Simulation summary

monoclinic Tl₃Y₂PuTe₆ [C2/m, no. 12]
functional: r2SCAN+rVV10
NN Y–Te separation: 3.09 Å
NN Pu–Te separation: 3.13 Å
NN Tl–Te separation: 3.41 Å

orthorhombic RhIr₃ [Cmmm, no. 65]
functional: r²SCAN
Ir–Ir nearest-neighbor distance: 2.71 Å
NN Rh–Ir separation: 2.71 Å

orthorhombic Mn₂CuZn₁₂ [Pmmm, no. 47]
functional: r²SCAN
Zn–Zn nearest-neighbor distance: 2.42 Å
NN Cu–Zn separation: 2.48 Å
Mn–Mn nearest-neighbor distance: 2.73 Å

orthorhombic Y₅Bi₄Te [Immm, no. 71]
functional: r2SCAN+rVV10
NN Y–Bi separation: 3.10 Å
NN Y–Te separation: 3.13 Å